[DD-r²SCAN] Si, Sc at a substitutional site (Sc_{Si}), net spin 0 μB at charge +1 and 1 μB at charge 0, in a metastable form at charge +1 (remark: one charge would lose its carrier to a band): mass-weighted displacement ΔQ between the charge states (+1/0) = 5.37 amu^½ Å, largest displacement of an atom between the charge states (+1/0) = 0.59 Å